- Pd4TiSc3 in #123: r2SCAN, from the optical spectrum plasma energy of the free electrons 4.29 eV